An interstitial Zn atom in Cd₂OTe (#122) was studied in the study of a defect (r2SCAN, against HSE06's band edges), where its defect formation enthalpy at mid-gap E_F under the growth conditions most favourable to the defect equals 0.17 eV and its interstitial E_f at E_F = E_g/2 (elemental chemical potential) equals -0.59 eV.